* ordered In₀.₅Ga₀.₅P (space group #156), (10-10) plane strained biaxially by -2.25%: MACE-MPA-0 (machine-learned potential) energy difference ΔE with respect to the unstrained lattice 10.09 meV/atom, mean biaxial stress (tension positive) -3.061 GPa
* HfZr₂GeO₈ (space group #82), (001) plane strained biaxially by -1%: MACE-MPA-0 (machine-learned potential) energy difference ΔE with respect to the unstrained lattice 3.212 meV/atom, mean biaxial stress (tension positive) -4.597 GPa
* Sc₃Ta₃Cd₂ (space group #115), (100) plane strained biaxially by +2%: PET-OMat-S (machine-learned potential) energy difference ΔE with respect to the unstrained lattice 4.400 meV/atom, mean biaxial stress (tension positive) 1.801 GPa
* ordered Si₀.₅Ge₀.₂₅Sn₀.₂₅ (space group #156), under uniaxial strain of +2.25% in the [11-20] direction: PET-OMAD-S (machine-learned potential) energy difference ΔE with respect to the unstrained lattice 3.304 meV/atom, uniaxial stress (tension positive) 1.965 GPa